LaFeO3 (lanthanum ferrite) in #167, at 12 GPa by WC -> DOS within ~0.2 eV of EF 0.536 states/eV per atom, spin polarization P close to the Fermi level -67.70 %, maximum local spin moment 2.248 Bohr magnetons; vs lab value: LaFeO3 (orthorhombic perovskite, Pnma) at ambient pressure: ordered moment 4.4 μB (for Fe, neutron diffraction)
NbSiC2 in #160 by PET-OMat-S (machine-learned potential) -> V/N 12.5 Å^3/atom
TiZrSn2O6 in #25 by HSE06 -> computed band gap 2.61 eV
SrHfSe3 in Pm-3m by PBE -> K0 64 GPa
GeCO4 in P21 by PBE+D3 -> E_f -1.16 eV/atom
Zn2CuMgO4 in #111 by PBE -> E_f -1.40 eV/atom
Sn4Cu3Pt in #10 by PET-OMat-S (machine-learned potential) -> E_f -0.17 eV/atom
Sc2GaBN4 in #6 by r²SCAN -> hole effective mass (harmonic mean over directions) 1.085 m₀
SnSiC2 in #186 by r²SCAN -> me* 0.31 m₀
Na (sodium) in #12 by EAM (force field) -> E − E_bcc -3.23 meV atom⁻¹
VK3O3F2 in #42 by PBE+U -> cell parameter a 10.62 Å, unit cell dimension b 11.88 Å, c-axis length 10.43 Å
Zr2TiSiO8 in I-4m2 by SevenNet-l3i5 (machine-learned potential) -> GH 65.35 GPa, Hill-averaged Young's modulus 176.3 GPa, elastic constant C11 327.8 GPa, elastic constant C12 88.55 GPa, elastic constant C13 137.6 GPa, elastic constant C33 390.8 GPa